Computed values

- Au-doped Cu at 700 K: r²SCAN Gibbs energy of GB segregation -0.309 eV, grain boundary segregation energy for the lowest-energy site -0.631 eV, excess volume per solute atom 7.04 Å^3
- W-doped Cu at 700 K: r²SCAN Gibbs energy of GB segregation -0.338 eV, grain boundary segregation energy for the lowest-energy site -0.516 eV, excess volume per solute atom 5.81 Å^3
- H-doped Cu at 900 K: r²SCAN Gibbs energy of GB segregation -0.199 eV, grain boundary segregation energy for the lowest-energy site -0.298 eV, excess volume per solute atom 2.89 Å^3
- Ga-doped Pt at 900 K: r²SCAN Gibbs energy of GB segregation -0.025 eV, grain boundary segregation energy for the lowest-energy site -0.536 eV, excess volume per solute atom -1.34 Å^3
- Sn-doped Al at 750 K: r²SCAN Gibbs energy of GB segregation -0.693 eV, grain boundary segregation energy for the lowest-energy site -0.892 eV, excess volume per solute atom 11.1 Å^3
- O in Ni at 600 K: r²SCAN Gibbs energy of GB segregation -1.46 eV, grain boundary segregation energy for the lowest-energy site -1.78 eV, excess volume per solute atom 12.3 Å^3
- Ag-doped Cu at 750 K: r²SCAN Gibbs energy of GB segregation -0.355 eV, grain boundary segregation energy for the lowest-energy site -0.613 eV, excess volume per solute atom 6.21 Å^3
- Sr-doped Al at 800 K: r²SCAN Gibbs energy of GB segregation -1.55 eV, grain boundary segregation energy for the lowest-energy site -2.55 eV, excess volume per solute atom 25.8 Å^3
- Te-doped Ag at 750 K: r²SCAN Gibbs energy of GB segregation -0.317 eV, grain boundary segregation energy for the lowest-energy site -0.598 eV, excess volume per solute atom 11.7 Å^3
- Cd-doped Al at 400 K: r²SCAN Gibbs energy of GB segregation -0.378 eV, grain boundary segregation energy for the lowest-energy site -0.544 eV, excess volume per solute atom 7.15 Å^3
- P in Cu at 400 K: r²SCAN Gibbs energy of GB segregation -0.913 eV, grain boundary segregation energy for the lowest-energy site -1.05 eV, excess volume per solute atom 1.30 Å^3
- Mg-doped Pt at 600 K: r²SCAN Gibbs energy of GB segregation 0.039 eV, grain boundary segregation energy for the lowest-energy site -0.188 eV, excess volume per solute atom -0.526 Å^3
- Ca-doped Ag at 750 K: r²SCAN Gibbs energy of GB segregation -0.431 eV, grain boundary segregation energy for the lowest-energy site -0.700 eV, excess volume per solute atom 10.4 Å^3
- C in Al at 550 K: r²SCAN Gibbs energy of GB segregation -0.491 eV, grain boundary segregation energy for the lowest-energy site -0.771 eV, excess volume per solute atom 6.55 Å^3
- Br-doped Cu at 400 K: r²SCAN Gibbs energy of GB segregation -1.18 eV, grain boundary segregation energy for the lowest-energy site -1.35 eV, excess volume per solute atom 11.8 Å^3
- C in Cu at 600 K: r²SCAN Gibbs energy of GB segregation -0.752 eV, grain boundary segregation energy for the lowest-energy site -0.960 eV, excess volume per solute atom 9.58 Å^3
- Fe-doped Al at 400 K: r²SCAN Gibbs energy of GB segregation -0.332 eV, grain boundary segregation energy for the lowest-energy site -0.720 eV, excess volume per solute atom -7.77 Å^3
- La-doped Al at 600 K: r²SCAN Gibbs energy of GB segregation -1.76 eV, grain boundary segregation energy for the lowest-energy site -2.38 eV, excess volume per solute atom 27.0 Å^3
- Cd-doped Ag at 500 K: r²SCAN Gibbs energy of GB segregation -0.089 eV, grain boundary segregation energy for the lowest-energy site -0.148 eV, excess volume per solute atom 2.56 Å^3
- Bi-doped Cu at 600 K: r²SCAN Gibbs energy of GB segregation -1.04 eV, grain boundary segregation energy for the lowest-energy site -1.52 eV, excess volume per solute atom 16.3 Å^3
- V-doped Ni at 600 K: r²SCAN Gibbs energy of GB segregation -0.190 eV, grain boundary segregation energy for the lowest-energy site -0.264 eV, excess volume per solute atom 1.74 Å^3
- Co in Cu at 500 K: r²SCAN Gibbs energy of GB segregation -0.061 eV, grain boundary segregation energy for the lowest-energy site -0.074 eV, excess volume per solute atom 0.419 Å^3
- Ru-doped Ni at 600 K: r²SCAN Gibbs energy of GB segregation -0.232 eV, grain boundary segregation energy for the lowest-energy site -0.385 eV, excess volume per solute atom 4.19 Å^3
- Cd-doped Ni at 400 K: r²SCAN Gibbs energy of GB segregation -0.775 eV, grain boundary segregation energy for the lowest-energy site -1.06 eV, excess volume per solute atom 8.14 Å^3
- V-doped Pt at 750 K: r²SCAN Gibbs energy of GB segregation 0.026 eV, grain boundary segregation energy for the lowest-energy site -0.273 eV, excess volume per solute atom -2.55 Å^3